DFT results

Within r2SCAN, Ca3Al2As4 (C2/c) is found to have a cell volume per atom of 24 A^3/atom.
Within r2SCAN, the tetragonal TiCuSiAs(001) surface (P4/nmm) is found to have a γ_surf of 1.3 J m-2.
Within strained cells' levels (r2SCAN, without spin-orbit coupling), tetragonal CdBeSe2 (I-42d) is found to have a CBM deformation potential E_def of 4.9 eV.
orthorhombic Na2DyCl5 (Pnma) (window: 120 400) was studied in r2SCAN+rVV10, where its phonon frequency ω of the strongest Raman-active mode with 120 < ω < 400 cm⁻¹ equals 271 cm⁻¹, its Raman scattering efficiency of the strongest peak in the 120–400 cm⁻¹ range equals 34.2 10⁻⁹ per cm and steradian, its total Raman scattering efficiency in the 120–400 cm⁻¹ range (excluding LO modes) equals 104.7 10⁻⁹ per cm and steradian, its integrated intensity of the strongest Raman peak between 120 and 400 cm⁻¹ relative to the whole spectrum equals 24 % and its frequency of the highest optical mode at q = 0 neglecting LO–TO splitting equals 286 cm⁻¹.
CrPO4 (Cmcm) (temperature: 600) was studied in Boltzmann equation in PET-OMat, on a structure that the potential relaxed and DFT didn't, where its orientationally averaged κ_ph at T = 600 K from the BTE with MLIP force constants equals 12.03 W/m·K, its lattice thermal conductivity along the most conductive direction at 600 K from the Boltzmann transport equation with a machine-learned potential equals 14.34 W/m·K, its lattice thermal conductivity along the least conductive direction at 600 K (BTE, machine-learned potential) equals 10.81 W/m·K, its lattice thermal conductivity anisotropy ratio κ_max/κ_min at 600 K (BTE, machine-learned potential) equals 1.33, its isotopically pure mean κ_L at 600 K (MLIP, BTE) equals 12.07 W/m·K and its average phonon broadening relative to mode frequency at 600 K from the BTE with a machine-learning force field equals 1.85 %.
orthorhombic La3GaSe6 (Cmc2_1) was studied in r2SCAN+rVV10, where its lattice thermal conductivity along the most conductive direction at room temperature (BTE, r2SCAN) equals 2.35 W/m·K.
the tetragonal MnCoAl2(001) surface (P4/mmm) was studied in r2SCAN, where its γ_surf equals 1.9 J m-2.
orthorhombic Cu2S3 (Fdd2) was studied in an optimally tuned hybrid (PBE-based, with a spin-orbit correction), where its computed E_g^dir − E_g (optimally tuned hybrid) equals 0.51 eV.
YPt8P2 (C2/m) was studied in phonons alone in PBEsol, at 300 K, where its electron mean free path λ (300 K) equals 6.4 nm.
cubic Ni13Zn3 (Im-3m) was studied in r2SCAN, where its shear modulus μ equals 83 GPa and its E equals 217 GPa.
Within r2SCAN, tetragonal SrPd2Au4 (I4/mmm) is found to have a theoretical density of 13.46 g/cm³, an energy relative to the most stable decomposition products of 18 meV/atom, a cohesive energy of 3.82 eV/atom and a total density of states (TDOS) at E_F of 0.33 per eV per atom.
Within r2SCAN, orthorhombic Sr3Cu2Si3 (Cmcm) is found to have a shear modulus μ of 33 GPa and an E of 82 GPa.
Within r2SCAN+U, monoclinic ZrVO4 (P2/c) (remark: without scattering by spins) is found to have a κ_L along a at 600 K (BTE, r2SCAN+U) of 4.93 W/m·K, a lattice thermal conductivity along the b axis at 600 K (BTE, r2SCAN+U) of 3.41 W/m·K, a phonon thermal conductivity in the c direction at 600 K from the BTE with r2SCAN+U force constants of 5.32 W/m·K, a r2SCAN+U Boltzmann-transport lattice thermal conductivity κ_l along the highest-κ direction at 600 K of 5.48 W/m·K and an orientation-averaged κ_ph at 600 K with all elements monoisotopic (Boltzmann transport, r2SCAN with a Hubbard U correction) of 4.59 W/m·K.
monoclinic MgCdZn2S4 (Pc) was studied in at 0 K, r2SCAN, where its largest linear electro-optic coefficient at constant strain equals 1.63 pm/V, its maximum clamped n³r/ε (ε along the applied field) equals 2.15 pm/V and its clamped (n³r)_max equals 18.0 pm/V.
Within isotropic Eliashberg theory in r2SCAN, hexagonal AcGe3 (P6_3/mmc) is found to have an isotropic Eliashberg T_c of 4.4 K.
cubic Sr3V5O12 (Ia-3d) was studied in r2SCAN+U with the gap of HSE06, with independent particles, where its extinction coefficient k of the film at 193 nm equals 0.46 and its n (film, λ = 193 nm) equals 2.32.
orthorhombic Sr2LaCu4O8 (Cmmm) was studied in r2SCAN, where its cell volume per atom equals 13 A^3/atom.
monoclinic Cu2NiSiO5 (C2/m) was studied in derived from displacements and Berry phases for the dielectric response (r2SCAN+U), where its wavenumber of the lowest infrared-active vibration equals 114 cm⁻¹.
Within phonons at Γ and the response to a field (r2SCAN+rVV10), orthorhombic AgMg2GaSe4 (Pmn2_1) (temperature: 900, bands: hse06, carriers: holes, doping: 19) is found to have a total (electronic + ionic) dielectric constant passed to AMSET of 7.8 and an effective polar-mode energy E_po of 34 meV.
tetragonal Sc4Ag3Ga (P4/mmm) was studied in PBEsol, where its theoretical density equals 6.24 g/cm³, its energy relative to the most stable decomposition products equals 8 meV/atom and its total density of states (TDOS) at E_F equals 0.80 per eV per atom.
Within Boltzmann equation in the hybrid HSE06, tetragonal LiBO2 is found to have an off-diagonal share of the lattice thermal conductivity at room temperature in an HSE06 BTE calculation of 1.35 %, a κ_L anisotropy (max/min) at room temperature from the HSE06 phonon BTE of 1.07, a smallest principal value of the HSE06 BTE lattice thermal conductivity tensor at room temperature of 35.86 W/m·K, a mean relative phonon linewidth at room temperature (BTE, HSE06) of 0.75 % and an average lattice thermal conductivity at room temperature (HSE06) of 36.67 W/m·K.
Within an independent-particle absorption spectrum (r2SCAN+U, shifted to HSE06's gap), hausmannite (Mn3O4) (gap: HSE06, wavelength: 193, thickness: 500) is found to have a computed absorption onset relative to the band gap of 0.04 eV, a RI at 193 nm of 2.07 and a birefringence at 193 nm of 0.237. When it is measured, the refractive index is 2.46 (tetragonal, 293 K) and the size of the birefringence is 0.31 (hausmannite, at 589 nm, uniaxial negative).
Within HSE06, orthorhombic BaYCuTe3 (Cmcm) is found to have a computed lowest direct bandgap of 1.53 eV, a theoretical density of 5.91 g/cm³ and an energy relative to the most stable decomposition products of -38 meV/atom.
Within r2SCAN+rVV10, orthorhombic Sr2Ga3 (Cmcm) is found to have a cell volume per atom of 27 A^3/atom.